At the HSE06 with spin-orbit coupling where it matters, over all directions level, trigonal GaZnON (P3m1, #156) shows a CBM effective mass of 0.23 m_0.
At the HSE06 with spin-orbit coupling where it matters, over all directions level, orthorhombic BeRuSi (Fdd2, #43) shows a CBM effective mass of 1.61 m_0.
According to r2SCAN, without spin-orbit coupling, over all directions, tetragonal HfBe₄N₄ (I4/m, #87) has a CBM effective mass of 0.57 m_0.
According to HSE06 with spin-orbit coupling where it matters, over all directions, orthorhombic antimony telluride iodide (Pnma, #62) (carriers: electrons) has a CBM effective mass of 0.44 m_0.
According to r2SCAN, without spin-orbit coupling, over all directions, orthorhombic NH₄AlGeO₄ (Pna2₁, #33) has a CBM effective mass of 0.47 m_0.
At the r2SCAN+U, without spin-orbit coupling, over all directions level, rhombohedral MnNiTl₂O₆ (R3, #146) shows a CBM effective mass of 0.31 m_0.
According to HSE06 with spin-orbit coupling where it matters, over all directions, orthorhombic ZnMg₂As₂ (Fdd2, #43) (carriers: both) has a CBM effective mass of 0.31 m_0.
At the HSE06 with spin-orbit coupling where it matters, over all directions level, orthorhombic TiBi₂O₅ (Pnma, #62) (carriers: electrons) shows a CBM effective mass of 0.72 m_0.
At the DFT-r2SCAN level, cubic BiAsO₃ (P2₁3, #198) shows a CBM effective mass of 2.04 m_0.
At the HSE06 with spin-orbit coupling where it matters, over all directions level, stibnite (diantimony trisulfide) (carriers: electrons) shows a CBM effective mass of 0.48 m_0.
According to r2SCAN, without spin-orbit coupling, over all directions, tetragonal BeAg₂GeS₄ (I-4, #82) has a CBM effective mass of 0.26 m_0.
According to r2SCAN+rVV10, without spin-orbit coupling, over all directions, trigonal AlGaAgNaO₄ (P3m1, #156) has a CBM effective mass of 0.60 m_0.
At the HSE06 with spin-orbit coupling where it matters, over all directions level, rhombohedral Al₂GaSi₂As₃ (R3m, #160) shows a CBM effective mass of 0.36 m_0.
At the HSE06 with spin-orbit coupling where it matters, over all directions level, wurtsalt ZnZrN2 (P3m1) shows a CBM effective mass of 1.16 m_0.
According to HSE06 with spin-orbit coupling where it matters, tetragonal GaLiGeO₄ (P4₁22, #91) has a CBM effective mass of 0.35 m_0.
At the DFT-r2SCAN level, monoclinic Mg₂Bi₄NaO₄F₉ (C2/c, #15) shows a CBM effective mass of 0.67 m_0.
According to HSE06 with spin-orbit coupling where it matters, over all directions, AlSi3C3N (R3m) has a CBM effective mass of 0.31 m_0.
Experiment gives As2Se3 (phase not stated) an electron mass of 0.36 m_e. According to HSE06 with spin-orbit coupling where it matters, over all directions, monoclinic diarsenic triselenide (P2₁/c, #14) (carriers: electrons) has a CBM effective mass of 0.83 m_0.
At the HSE06 with spin-orbit coupling where it matters, over all directions level, hexagonal dithallium trisulfide (P6₃mc, #186) (carriers: both) shows a CBM effective mass of 0.38 m_0.
According to r2SCAN, over all directions, GeSiBr (P-3m1) has a CBM effective mass of 0.17 m_0.
At the r2SCAN+rVV10, without spin-orbit coupling, over all directions level, trigonal Zr₂PtSe₆ (P-31m, #162) shows a CBM effective mass of 1.07 m_0.
According to HSE06 with spin-orbit coupling where it matters, over all directions, orthorhombic ZrTeSe₂ (Pnma, #62) (carriers: both) has a CBM effective mass of 0.28 m_0.
At the HSE06 with spin-orbit coupling where it matters level, Sr7Al6HfO18 (R-3) (carriers: electrons) shows a CBM effective mass of 0.42 m_0.
At the HSE06 with spin-orbit coupling where it matters level, zinc orthosilicate-II shows a CBM effective mass of 0.37 m_0.